Calculated properties

crystal & system & functional & remark & Si-N distance (forming bond) [Å] & Si-N Mayer bond order (forming bond) \\
\hline
transition state of the gas-phase ligand exchange Ni(Me-amd)2 + SiH2Cl2 → Ni(Me-amd)Cl + SiH2ClN(C(CH3)(NCH3))(CH3) & singlet path; Me-amd: N,N'-dimethylacetamidinate & ωB97X-D3(BJ) & spin-contaminated & 1.78 & 0.87 \\